Simulation summary

Calculations on Cs₃ScSe₃ [C2/m] with HSE06 hybrid DFT yield a calculated band gap of 3.20 eV. Calculations on Sc₅Au₄Sn [P4/mmm] with r2SCAN meta-GGA yield a calculated band gap of 0.00 eV. With HSE06 hybrid DFT, we obtain for Ho2Sn2O7 [Fd-3m] (remark: 4f levels left out) a calculated band gap of 4.53 eV. Calculations on Y₆SnGe₂Se₃ [C2/m] with HSE06 hybrid DFT yield a calculated band gap of 0.00 eV. Calculations on RhSbSe [P2₁3] with r2SCAN meta-GGA yield a calculated band gap of 0.88 eV. With HSE06 hybrid DFT, we obtain for α-Na₂PtO₃ [C2/c] a calculated band gap of 3.21 eV. With r2SCAN meta-GGA, we obtain for BaMnIrAs₂ [I4̄m2] a calculated band gap of 0.00 eV. With HSE06 hybrid DFT, we obtain for C₁₂H₁₅ClN₄O₃ [P1̄] a calculated band gap of 2.65 eV. Calculations on FeScF₅ [P2₁/c] with HSE06 hybrid DFT yield a calculated band gap of 4.34 eV. Calculations on Ba(N3)Br [P21/m] with r2SCAN meta-GGA yield a calculated band gap of 4.44 eV. Calculations on LaZnGeBr [R3̄m] with HSE06 hybrid DFT yield a calculated band gap of 0.82 eV. Calculations on Sr₃Pd₅Al₆ [Pmmn] with r2SCAN meta-GGA yield a calculated band gap of 0.00 eV.